DFT results

With r2SCAN, we obtain for TiMnRhAl [I-4m2, tetragonal] a largest spin moment within a sphere of 3.55 μB. Calculations on Sr<sub>3</sub>Co<sub>2</sub>Ni<sub>4</sub>P<sub>6</sub> [Immm, orthorhombic] with r2SCAN yield a largest spin moment within a sphere of 1.11 μB. Calculations on La2Co3IrP4 [P-4m2] with r2SCAN yield a largest spin moment within a sphere of 1.19 μB. With r2SCAN, we obtain for V<sub>2</sub>Rh<sub>3</sub>Cu [Cmmm, orthorhombic] a largest spin moment within a sphere of 1.05 μB. With r2SCAN+U, we obtain for ZnMnP<sub>2</sub>O<sub>7</sub> [P2<sub>1</sub>/c, monoclinic] a largest spin moment within a sphere of 4.24 μB, a mean spin splitting in the top 1 eV of filled states of 0.005 eV, a mean spin splitting in the bottom 1 eV of empty states of 0.006 eV and a best other order less best altermagnet of -0.1 meV per magnetic atom. With r2SCAN, we obtain for FrCu<sub>2</sub>F<sub>6</sub> [I4<sub>1</sub>/amd, tetragonal] a largest spin moment within a sphere of 0.98 μB, a mean spin splitting in the top 1 eV of filled states of 0.203 eV, a mean spin splitting in the bottom 1 eV of empty states of 0.065 eV, a largest spin polarisation of a current of 96 % and a best other order less best altermagnet of 21 meV per magnetic atom. With r2SCAN+U, we obtain for A-site-ordered perovskite EuCu<sub>3</sub>Fe<sub>4</sub>O<sub>12</sub> a largest spin moment within a sphere of 6.10 μB. Calculations on Li<sub>5</sub>WO<sub>5</sub> [C2/m, monoclinic] with r2SCAN+U yield a largest spin moment within a sphere of 0.41 μB. Calculations on Li2CuCoF6 [P21/c] with r2SCAN+U yield a largest spin moment within a sphere of 2.62 μB, a mean spin splitting in the top 1 eV of filled states of 0.011 eV, a mean spin splitting in the bottom 1 eV of empty states of 0.005 eV and a best other order less best altermagnet of 0.1 meV per magnetic atom. With r2SCAN+rVV10, we obtain for RbPtUTe<sub>3</sub> [Cmcm, orthorhombic] a largest spin moment within a sphere of 2.09 μB and a best other order less best altermagnet of -23 meV per magnetic atom. With r2SCAN, we obtain for Ti<sub>3</sub>Cr<sub>2</sub>Ga<sub>6</sub> [Pmmn, orthorhombic] a largest spin moment within a sphere of 2.81 μB, a mean spin splitting in the top 1 eV of filled states of 0.055 eV, a mean spin splitting in the bottom 1 eV of empty states of 0.043 eV, a largest spin polarisation of a current of 5 % and a best other order less best altermagnet of 24 meV per magnetic atom. With r2SCAN+U+rVV10, we obtain for V<sub>3</sub>OF<sub>11</sub> [Pc, monoclinic] a largest spin moment within a sphere of 0.75 μB, a mean spin splitting in the top 1 eV of filled states of 0.014 eV and a mean spin splitting in the bottom 1 eV of empty states of 0.006 eV. With r2SCAN, we obtain for CoPd9Zn2 [P4/mmm] a largest spin moment within a sphere of 2.30 μB. Calculations on Na<sub>2</sub>Pb<sub>3</sub>PuSe<sub>6</sub> [C2/m, monoclinic] with r2SCAN+rVV10 yield a largest spin moment within a sphere of 4.31 μB. Calculations on Cr6US8 [R-3] with r2SCAN yield a largest spin moment within a sphere of 2.88 μB. With r2SCAN+rVV10, we obtain for HgUCl5 [Imma] a largest spin moment within a sphere of 1.13 μB and a best other order less best altermagnet of -1.2 meV per magnetic atom.